Calculated properties

* tetragonal tungstia (space group P4/nmm): GGA-PBEsol incompressibility 187 GPa [measured: WO3 (P21/c): bulk modulus = 27 GPa]
* Hf2Ti2VSi3 (space group Pm): PET-OMat-S (machine-learned potential) incompressibility 139 GPa